| crystal | theory | remark | molar Gibbs energy change on reaction at 100 °C and a pressure of 1 bar [kJ/mol] | molar Gibbs energy change on reaction at 200 °C and a pressure of 1 bar [kJ/mol] | molar Gibbs energy change on reaction at 300 °C and a pressure of 1 bar [kJ/mol] | molar Gibbs energy change on reaction at 400 °C and a pressure of 1 bar [kJ/mol] |
|---|---|---|---|---|---|---|
| gas-phase SiH2Cl2 activation by Ru(CH2CHCHCH2)(CO)2 through oxidative addition to yield Ru(CH2CHCHCH2)(SiH2Cl)Cl(CO)2 | ωB97M-V//ωB97X-D3(BJ) | this method missed its lab check on transition metals' reaction enthalpies | 1.3 | 19.0 | 36.5 | 53.8 |
| the gas-phase ligand exchange Pt(MeCp)(CH3)3 + BCl3 → Pt(MeCp)(CH3)2Cl + BCl2CH3 | ωB97M-V//ωB97X-D3(BJ) | not checked against measurements | -19.4 | -20.6 | -21.8 | -23.0 |